intermetallic Hf3Mn2Ag [P4/mmm, no. 123], at 10 GPa by OFR2 → near-Fermi-level density of states (DOS, window half-width ≈ 0.2 eV) 0.665 states/eV per atom
ScSeCl [Pmmn, no. 59] by B1WC → calculated smallest direct gap 2.453 eV
intermetallic MoNi5 [P-62m, no. 189], at 20 GPa by r²SCAN → V/N 10.4 Å3/atom
intermetallic Mn4CoAl5 [P4/mmm, no. 123], +1% biaxial strain in the (001) plane by r²SCAN → near-Fermi-level density of states (DOS, window half-width ≈ 0.2 eV) 0.475 states/eV per atom, near-EF spin polarization -35.22 %, maximum site-projected spin moment 2.856 μ_B, E_strained − E_unstrained 1.663 meV per atom, mean in-plane stress (negative in compression) 2.084 GPa
C6H18AlCl3N2 [Pnma, no. 62] by HSE06+D3 → calculated smallest direct gap 7.430 eV
Rh2CoAl2 [I4/mmm] by HSE (remark: doubtful: the cell isn't fully relaxed) → net magnetization 0.60 μ_B/atom
Ba2Ga3Al4Ge [P-4m2] by GGA-PBEsol → wavenumber of the lowest-lying optical phonon at the Brillouin zone centre (negative if imaginary) 63.49 1/cm
cesium iridium sulfide Cs4IrS4 [C2/m, no. 12] by GGA-PBEsol (remark: not the ground state) → maximum site-projected spin moment 1.233 μ_B
cesium silver carbide CsAgC2 [P42/mmc, no. 131] by DFT-LDA → V/N 27.2 Å3/atom
HfTiS3Se [Pm], +1.5% biaxial strain in the (100) plane, other dimensions held by HSE06+D3 → calculated smallest direct gap 1.109 eV, E_strained − E_unstrained 4.321 meV per atom, mean in-plane stress (negative in compression) 2.389 GPa
VSi2 (vanadium disilicide) [Pnma, no. 62] by r²SCAN → optical reflectivity at a wavelength of 589 nm 43.67 %, n(589 nm) 4.189, absorption index k at 589 nm 1.678, n(193 nm) 2.272, absorption index k at 193 nm 3.845; vs measured: VSi2 (P6222): refractive index = 3.849
MnCdS2 [P-4m2] by vdW-DF-cx (remark: not the ground state) → maximum site-projected spin moment 4.608 μ_B
nickel hafnium germanide Ni6HfGe4 [P-6m2, no. 187] by r²SCAN → formation enthalpy -0.38 eV atom⁻¹
intermetallic W2Ru7Co [P3m1, no. 156] by PBEsol+DMFT → long-time d-shell moment in the paramagnet (maximum over sites) 0.342 μ_B, largest equal-time local magnetic moment of any d shell 1.580 μ_B, m*/m_band 1.256
ScFeAl2 [Cmcm], spins ferromagnetic by optPBE-vdW → calculated band-gap energy 0.00 eV
gold lithium germanide Au4Li4Ge [I4/mmm, no. 139] by r²SCAN → formation enthalpy -0.36 eV atom⁻¹